MoC (space group P6₃/mmc, No. 194), constrained to the MoN lattice | r2SCAN+rVV10 | calculated bandgap energy 0.00 eV; vs measured: unstrained MoC (NaCl type, Fm-3m): band gap = 0 eV (a metal, no gap)